Computed values

[DFT-r2SCAN] MnZn2Ga in P4/mmm: calculated energy band gap = 0.00 eV
[HSE06+D3] K2PbO3 in Cmc21: calculated energy band gap = 2.92 eV
[DFT-HSE06] LaBi5O9 in Cm: calculated energy band gap = 2.13 eV
[DFT-HSE06] calcite-type FeBO3: calculated energy band gap = 3.67 eV
[DD-RSH-CAM with spin-orbit coupling] Mg2CdSe3 in Cc: calculated energy band gap = 3.54 eV
[DFT-HSE06] suolunite (Ca2Si2O5(OH)2·H2O): calculated energy band gap = 7.07 eV
[DD-r²SCANH] beta-CaP2O6: calculated energy band gap = 9.97 eV
[DFT-HSE06] MgInGaO4 in P4122: calculated energy band gap = 3.88 eV
[evGW0] Ta3O6N in Cm: calculated energy band gap = 3.78 eV
[DD-RSH-CAM with spin-orbit coupling] AlSb in F-43m: calculated energy band gap = 1.59 eV; vs measured: band gap = 1.65 eV (300 K)
[DFT-HSE06] AlTeI in P21/c: calculated energy band gap = 3.21 eV
[r²SCAN+rVV10] Y4CS3 in Cmmm: calculated energy band gap = 0.00 eV